DFT results

SiC in P63mc, N substituting for C at the Si-core basal-plane 90° Shockley partial, 4H polytype, Burgers vector 1/3⟨1-100⟩, line along ⟨11-20⟩, glide plane (0001), core structure: glide set, with the single-period reconstruction, one defect per 12.3 Å of line; r2SCAN meta-GGA; dNN(N), bulk, q = +1 1.91 Å; q_Löwdin(N), bulk, defect charge +1 -0.87 e